Calculated properties

Calculations on HgAl2Te4 in I-4 with vdW-DF3-opt2 yield a formation energy from the elements of -0.35 eV per atom.

Calculations on the (1 1 1) surface plane of cubic Laves phase yttrium dialuminide with RPBE (remark: on the Y side of (111), nearest to Al and Y) yield an E_ads(dissociated CH₄, adjacent fragments, RPBE) of 0.42 eV.

With r²SCAN, we obtain for K2Cu2GeS4 in P2/c a formation energy from the elements of -0.82 eV per atom.

Calculations on La₂CdSe₄ in I-42d with r2SCAN+rVV10 yield an atomic volume of 26.1 A^3/atom.

With r²SCAN, we obtain for PaCoSi₃ in I4mm a formation energy from the elements of -0.55 eV per atom.

Calculations on BaIr₂Al₂ in P4/nmm with r²SCAN yield a magnetization M of 0.00 μB per atom.

With HSE06, we obtain for PtP₂S₆ in C2 a calculated direct gap Eg^dir of 2.09 eV.

Calculations on the (10-11) surface plane of ZrBe₂ in P6/mmm with r²SCAN yield a surface energy per unit area of 1.86 J/m^2.